Computed values

[r²SCAN] SrSbH (R3m): CBM effective mass = 0.35 m₀
[M06-SX] Zn4S2SeTe (I-42m): CBM effective mass = 0.17 m₀
[r²SCAN] CsRbH4P2 (Pm): CBM effective mass = 0.70 m₀
[PBEsol+D3] MgBeGe2As4 (I-4): CBM effective mass = 0.19 m₀
[PBEsol] InGa2Al2Sb5 (I-4m2) (remark: doubtful: the gap is so narrow that the bands may be inverted): CBM effective mass = 0.03 m₀
[r²SCAN] K2Li2SeTe (P4mm): CBM effective mass = 0.30 m₀
[PBEsol] Cs2KOCl (P4/mmm): CBM effective mass = 0.38 m₀
[PBEsol] Mg2Cd2ZnTe5 (R3m): CBM effective mass = 0.10 m₀
[PBEsol] In4GaAl3As8 (P-4m2): CBM effective mass = 0.04 m₀
[rSCAN] MgHfIrGa (F-43m): CBM effective mass = 1.41 m₀
[r²SCAN] Sr3As2P (P-62m): CBM effective mass = 0.22 m₀
[PBEsol] SnGe5Se5Te (P3m1) (remark: doubtful: the gap is so narrow that the bands may be inverted): CBM effective mass = 0.11 m₀